{"formula": "OH-terminated amorphous HfO2 (6.7 OH nm⁻²)", "case": "1,2,4-triazole adsorbed, supercell area of 1.19 nm²", "xc": "transition-state theory on optB88-vdW//r2SCAN+rVV10", "remark": "not checked against measurements; one patch of a glass that a learned potential made", "Arrhenius activation energy of molecular desorption at 250 °C [eV]": 1.38, "log10(k_des/s⁻¹) for molecular desorption at 150 °C": 0.9, "log10(k_des/s⁻¹) for molecular desorption at 250 °C": 4.1, "log10(k_des/s⁻¹) for molecular desorption at 350 °C": 6.2, "log10(k_des/s⁻¹) for molecular desorption at 450 °C": 7.7}
{"formula": "bare Mo(110) surface", "case": "1,3-dimethylimidazol-2-ylidene adsorbed, supercell area of 1.12 nm²", "xc": "transition-state theory on rev-vdW-DF2//r2SCAN+rVV10", "remark": "this method missed its lab check on desorption", "Arrhenius activation energy of molecular desorption at 250 °C [eV]": 3.37, "log10(k_des/s⁻¹) for molecular desorption at 150 °C": -21.0, "log10(k_des/s⁻¹) for molecular desorption at 250 °C": -13.3, "log10(k_des/s⁻¹) for molecular desorption at 350 °C": -8.1, "log10(k_des/s⁻¹) for molecular desorption at 450 °C": -4.4}
{"formula": "bare W(110) surface", "case": "tetrakis(dimethylamido)hafnium adsorbed on a full inhibitor layer of 1,2,4-triazole (bound by triazole → C2H3N3*; 2.7 per nm²), supercell area of 1.48 nm²", "xc": "transition-state theory on r2SCAN+rVV10", "remark": "not checked against measurements; with estimated vibrations", "Arrhenius activation energy of molecular desorption at 250 °C [eV]": 1.38, "log10 of the prefactor of molecular desorption in s⁻¹ at 250 °C": 23.7, "log10(k_des/s⁻¹) for molecular desorption at 150 °C": 7.3, "log10(k_des/s⁻¹) for molecular desorption at 250 °C": 10.4, "log10(k_des/s⁻¹) for molecular desorption at 350 °C": 12.5}
{"formula": "OH-terminated amorphous Ta2O5 (4.7 OH nm⁻²)", "case": "tricarbonyl(trimethylenemethane)ruthenium adsorbed on a full inhibitor layer of acetylacetone (enol) (bound by Hacac + OH* → C5H7O2* + H2O; 3.1 per nm²), supercell area of 1.27 nm²", "xc": "transition-state theory on optB88-vdW//r2SCAN+rVV10", "remark": "not checked against measurements; one patch of a glass that a learned potential made; the slab has a lower form; with estimated vibrations", "Arrhenius activation energy of molecular desorption at 250 °C [eV]": 0.78, "log10(k_des/s⁻¹) for molecular desorption at 150 °C": 8.3, "log10(k_des/s⁻¹) for molecular desorption at 250 °C": 10.1, "log10(k_des/s⁻¹) for molecular desorption at 350 °C": 11.2}